DFT results

Crystal	Symmetry	Case	Functional	Remark	Result
VCr₂SeSTe₄	-	isolated sheet	PBEsol	not the ground state	mean nearest-neighbour distance 2.472 Å; distance between the outermost atomic planes 3.702 Å; cell parameter a 3.385 Å; unit-cell parameter b 18.05 Å; average distance from Se to its 3 nearest neighbors 2.443 Å; average distance from S to its 3 nearest neighbors 2.286 Å
Y2Mn2AlSb	Amm2	(010) surface, 7.9 Å film	PBEsol	-	mean nearest-neighbour distance 2.624 Å; slab thickness between the outermost nuclei 6.321 Å; shortest interatomic distance d_min 2.178 Å
HfNb₂CN₂	#164	(10-10) face, 8.2 Å film	PBEsol	-	mean nearest-neighbour distance 2.084 Å; slab thickness between the outermost nuclei 6.804 Å; shortest interatomic distance d_min 2.009 Å
alpha-arsenic	-	isolated sheet, 3 layers	rev-vdW-DF2	-	mean nearest-neighbour distance 2.538 Å; distance between the outermost atomic planes 8.558 Å; average layer spacing d_avg 3.607 Å
NbW	Cmmm	(010) surface, 9.1 Å film	PBE	-	mean nearest-neighbour distance 2.737 Å; slab thickness between the outermost nuclei 6.898 Å; shortest interatomic distance d_min 2.671 Å
HfVO₄	#109	(110) face, 4.7 Å film	PBE	-	mean nearest-neighbour distance 1.841 Å; slab thickness between the outermost nuclei 4.309 Å; shortest interatomic distance d_min 1.773 Å
ilmenite-type zinc metastannate	#148	(0001) face, 4.8 Å film	PBE	-	mean nearest-neighbour distance 1.955 Å; slab thickness between the outermost nuclei 2.866 Å; shortest interatomic distance d_min 1.921 Å
FeNbO4	Cmmm	(010) surface, 10.1 Å film	PBEsol	not the ground state	mean nearest-neighbour distance 1.958 Å; slab thickness between the outermost nuclei 9.209 Å; shortest interatomic distance d_min 1.915 Å
rutile vanadium dioxide	-	(100) face, 9.1 Å film	PBEsol	-	mean nearest-neighbour distance 1.827 Å; slab thickness between the outermost nuclei 8.760 Å; shortest interatomic distance d_min 1.746 Å
Al2PSb	P3m1	(11-20) surface, 10.2 Å film	PBEsol	-	mean nearest-neighbour distance 2.422 Å; slab thickness between the outermost nuclei 9.200 Å; shortest interatomic distance d_min 2.311 Å
Ga2AlAs2Sb	I-4m2	(100) surface, 8.4 Å film	PBE	-	mean nearest-neighbour distance 2.512 Å; slab thickness between the outermost nuclei 6.883 Å; shortest interatomic distance d_min 2.453 Å
KLaTi₂O₆	#121	(100) face, 8.2 Å film	PBEsol	-	mean nearest-neighbour distance 1.991 Å; slab thickness between the outermost nuclei 7.497 Å; shortest interatomic distance d_min 1.762 Å